Q: What does PBEsol + non-self-consistent spin-orbit coupling on rescaled r2SCAN geometries give for a freestanding 4.05-nm-thick (111)-oriented thin film of Au [Fm$\bar{3}$m] (number of atomic layers: 17, T: 300 K, transport axis: [1$\bar{2}$1]) (remark: not checked against measurements)?
A: The ballistic-limit G/W (chemical potential shift Δμ = -0.2 eV) is 42.7 G₀/nm, the ballistic-limit G/W (chemical potential shift Δμ = -0.1 eV) is 43.2 G₀/nm, the ballistic-limit G/W (chemical potential shift Δμ = +0.1 eV) is 44.0 G₀/nm and the ballistic-limit G/W (chemical potential shift Δμ = +0.2 eV) is 44.2 G₀/nm.

Task: estimate the LAK result for CsCl-type LuHg [Pm$\bar{3}$m] (geometry optimized at the r²SCAN level).
Answer: Fermi velocity averaged over the Fermi surface 7.84 ×10⁵ m/s

Q: What does r2SCAN+rVV10 give for a parallel bilayer of InSe in AbbA AbbA stacking (biaxially strained by -1%, stacking written from the bottom layer up, anion sites capitalized) (remark: not checked against measurements)?
A: The E − E(AbbA BccB) is 81.37 meV per unit cell and the interlayer distance between facing atomic planes is 3.872 angstrom.

Task: estimate the r2SCAN result for C$_{\mathrm{i}}$ in W [Im$\bar{3}$m] (remark: not checked against measurements).
Answer: site energy of C relative to its most favourable site, E$_f$ − E$_f$,min 0.00 eV